We ran r2SCAN on a Zn atom (bonded to 3 O; to 4 O without the defect; 2.72 Å from the defect) at interstitial H (charge -1; as a hydroxyl; nearest metals Ga at 2.4 Å, In at 2.5 Å, Zn at 2.6 Å, In at 2.7 Å and Zn at 2.7 Å) in amorphous InGaZnO4 (cooled at 270 K/ps) (remark: not checked against measurements; a learned potential made the glass; it may ionize in a larger cell; metals trap two of the electrons, and in HSE06 such forms are almost never as stable as charge +1; includes a lasting rearrangement of the glass; without the cell's charged background, about 0.2 eV higher per unit of positive charge; with the core hole its sign may differ) and found that its initial-state chemical shift of the Zn 1s binding energy from its mean in the defect-free film is 0.66 eV and its initial-state chemical shift of the Zn 1s XPS binding energy from the same atom's defect-free value is 0.65 eV.